First-principles data

| Crystal | Symmetry | Method | m_e* (6° from a*) [mₑ] | Electron m* at 21° relative to [01−1] [mₑ] | Effective electron mass along a direction 19° from [010] [mₑ] |
|---|---|---|---|---|---|
| C10H4CuN5O2 | P-1 | r²SCAN+rVV10 | 1.4 | 2.2 | 12 |